1. (010)-oriented monoclinic Sc$_{3}$Hf$_{2}$NbN$_{6}$ surface in C2/m, d$_{slab}$ = 14.1 Å: BEEF-vdW (remark: doubtful: it includes the strain energy of another functional's geometry) surface energy γ 2.84 J m⁻²
2. (100)-oriented alpha-TiAu surface, d$_{slab}$ = 8.3 Å: PBEsol near-Fermi-level density of states (DOS, window half-width ≈ 0.2 eV) 1.067 states/eV per atom
3. orthorhombic Cu$_{2}$CdSiSe$_{2}$Te$_{2}$ in Fmm2: HSE06 formation energy per atom -0.40 eV/atom
4. trigonal Co$_{3}$Si$_{2}$ in P-3m1: PBEsol near-Fermi-level density of states (DOS, window half-width ≈ 0.2 eV) 0.393 states/eV per atom
5. cubic MnIrCoAl in F-43m: r2SCAN elastic modulus C$_{12}$ 157.1 GPa, elastic modulus C$_{44}$ 150.6 GPa, maximum site-projected spin moment 3.215 μ_B, VRH Poisson's ratio 0.270, longitudinal sound speed in the polycrystalline material 5.681 km s⁻¹, v$_{t}$ (polycrystal) 3.189 km s⁻¹
6. rhombohedral ScGeBiTe$_{4}$ in R3m, two-dimensional crystal, 1L: GW (G0W0 from r²SCAN) calculated E$_{gap}$ 1.48 eV
7. K2NbBr2I4 in C2/m: PBEsol volume per atom 35.5 Å³/atom
8. tetragonal ZrTiAg in I4mm: PET-OMat-S (machine-learned potential) formation energy per atom -0.09 eV/atom
9. La5Ag4Cu in P4/mmm, (110) surface, 5.2 Å film: r2SCAN surface energy γ 0.82 J m⁻²
10. Pd2AuTe6 in P-31m, (10-10) facet, film thickness 12.3 Å: r2SCAN work function 4.95 eV
11. tetragonal MgC$_{2}$ in P4$_{2}$/mnm, point defect Ru$_\text{Mg}$, site fraction 1/16: SCAN+rVV10 (remark: doubtful: it includes the strain energy of another functional's geometry) energy of substitution 2.29 eV
12. ordered InTe$_{0.5}$S$_{0.5}$, two-dimensional crystal: TASK (remark: doubtful) E$_{vac}$ − E$_{CBM}$ 4.06 eV
13. tetragonal ZrTiV$_{4}$Ge$_{4}$ in P4/m: MS-PBEl (remark: doubtful: it includes the strain energy of another functional's geometry) formation energy per atom -0.45 eV/atom
14. tetragonal Pd$_{5}$InSe in P4/mmm, point defect Sc$_\text{In}$, site fraction 1/4: HSE06 near-Fermi-level density of states (DOS, window half-width ≈ 0.4 eV) 0.301 states/eV per atom
15. Sc5SeS5 in C2/m, (100) surface, 16.4 Å film: r2SCAN near-Fermi-level density of states (DOS, window half-width ≈ 0.2 eV) 0.362 states/eV per atom
16. trigonal TiSnS$_{4}$ in P-3m1, point defect Al$_\text{Ti}$, 25% Al substitution: mBEEF calculated HOMO-LUMO energy gap ΔE$_{HL}$ 0.000 eV
17. triclinic MgZr$_{5}$In$_{6}$ in P-1, point defect Hf$_\text{Zr}$ (next to 8 In, 1 Mg and 3 Zr), site fraction 1/10: HSE06 near-Fermi-level density of states (DOS, window half-width ≈ 0.4 eV) 0.445 states/eV per atom
18. monoclinic ordered Ga$_{0.4}$Al$_{0.6}$P in Cm: r2SCAN formation energy per atom -0.65 eV/atom
19. NaAgF2 in C2/m, (100) surface, 10.9 Å film: LDA IP 6.23 eV
20. trigonal Ti$_{8}$Si$_{2}$C$_{3}$N$_{3}$ in P-3m1, point defect Zr$_\text{Ti}$ (next to 6 N), 4.17% Zr substitution: HSE06 near-Fermi-level density of states (DOS, window half-width ≈ 0.4 eV) 0.243 states/eV per atom
21. (100)-oriented tetragonal MnAlSi surface in P4/nmm, d$_{slab}$ = 9.5 Å: optB86b-vdW near-Fermi-level density of states (DOS, window half-width ≈ 0.2 eV) 0.570 states/eV per atom, spin polarisation near the Fermi level -14.96 %, maximum site-projected spin moment 2.274 μ_B
22. monoclinic SrCaU$_{2}$O$_{8}$ in P2/m, point defect N$_\text{O}$ (site 2 of 4), site fraction 1/16: r2SCAN M$_{tot}$ per cell 1 μ_B, maximum site-projected spin moment 0.551 μ_B
23. MgRuIn2 in Cmcm: PBEsol near-Fermi-level density of states (DOS, window half-width ≈ 0.4 eV) 0.451 states/eV per atom
24. rhombohedral BiAlO3 in R3c, Te substituting for Al, 1 in 8: r²SCAN+rVV10 M$_{tot}$ per cell 1 μ_B, maximum site-projected spin moment 0.175 μ_B
25. (110)-oriented tetragonal ordered Mg$_{0.2}$Cd$_{0.8}$O surface in I4/mmm, d$_{slab}$ = 6.9 Å: r2SCAN calculated minimum direct band gap 1.158 eV
26. Y3PtZn3Si2 in P-62m, (10-10) surface, 5.9 Å film: PBEsol (remark: doubtful) near-Fermi-level density of states (DOS, window half-width ≈ 0.2 eV) 0.539 states/eV per atom
27. Au6Cu2Ga in C2/m, neutral Au-on-Cu antisite, 36-atom cell: HISS near-Fermi-level density of states (DOS, window half-width ≈ 0.4 eV) 0.221 states/eV per atom
28. (101)-oriented tetragonal Ca$_{3}$Y surface in P4/nmm, d$_{slab}$ = 11.1 Å: HISS calculated E$_{gap}$ 0.00 eV
29. CuInTeS in P1: PET-OMat-S+D3(BJ) (machine-learned potential) formation energy per atom -0.32 eV/atom
30. (11-20)-oriented rhombohedral Ir$_{3}$Co$_{4}$ surface in R-3m, d$_{slab}$ = 6.6 Å: LDA maximum site-projected spin moment 1.834 μ_B
31. orthorhombic TaVO$_{5}$ in Pnma, point defect Pd$_\text{V}$, site fraction 1/4: PBEsol (remark: doubtful: the moment doesn't fit the electron count, so bands are partly filled on this k-mesh) M$_{tot}$ per cell 1.5 μ_B, maximum site-projected spin moment 0.462 μ_B
32. Sc3RhIn3Sn2 in P-62m, (10-10) surface, 12.7 Å film: HISS work function 3.85 eV